Compound, Symmetry, System, Method, Remark, Result
Ni4Pd3Co2, C2/m, -, r2SCAN+rVV10, -, density of states N(E) averaged over approximately EF ± 0.2 eV 0.887 states/eV per atom; spin polarisation near the Fermi level -73.44 %; maximum site-projected spin moment 2.123 Bohr magnetons
Cu9Ag, P4/m, -, HSE06, -, density of states N(E) averaged over approximately EF ± 0.2 eV 0.226 states/eV per atom
FeCoNi4, Pmm2, "(110) surface, 6.0 Å film", HISS, -, density of states N(E) averaged over approximately EF ± 0.2 eV 0.274 states/eV per atom; maximum site-projected spin moment 3.403 Bohr magnetons
GaPdY2, P4/mmm, "(110) facet, 7.4 Å thick film", N12, doubtful, density of states N(E) averaged over approximately EF ± 0.2 eV 0.953 states/eV per atom
SnCo2U2, P4/mbm, "(100) facet, 7.2 Å thick film", PBEsol, -, density of states N(E) averaged over approximately EF ± 0.2 eV 1.899 states/eV per atom; spin polarisation near the Fermi level 47.05 %; maximum site-projected spin moment 2.273 Bohr magnetons
MnSeTe, P3m1, "2D sheet, 3-layer slab", HSE06, -, density of states N(E) averaged over approximately EF ± 0.2 eV 0.342 states/eV per atom; spin polarisation near the Fermi level 72.15 %; maximum site-projected spin moment 3.958 Bohr magnetons
Ru3Ir, P-6m2, "(11-20) surface, 8.1 Å film", vdW-DF-cx, -, density of states N(E) averaged over approximately EF ± 0.2 eV 1.452 states/eV per atom
Ta5WRu4, P4/mmm, "(101) surface, 9.4 Å film", PBEsol, -, density of states N(E) averaged over approximately EF ± 0.2 eV 0.769 states/eV per atom
Ga8Pt6Ge, R-3, "(10-11) facet, 11.8 Å thick film", r2SCAN, -, density of states N(E) averaged over approximately EF ± 0.2 eV 0.305 states/eV per atom
Cu3Au-type Ni3Pt, -, -, r2SCAN, -, density of states N(E) averaged over approximately EF ± 0.2 eV 1.226 states/eV per atom; average band velocity magnitude at EF 2.991 10⁵ m/s; spin polarisation near the Fermi level -74.62 %; maximum site-projected spin moment 0.879 Bohr magnetons
Cr3C2, Cmcm, "(110) facet, 8.0 Å thick film", r2SCAN, -, density of states N(E) averaged over approximately EF ± 0.2 eV 0.888 states/eV per atom
In2PtSc, I4/mmm, "(100) facet, 9.0 Å thick film", r2SCAN, doubtful, density of states N(E) averaged over approximately EF ± 0.2 eV 0.492 states/eV per atom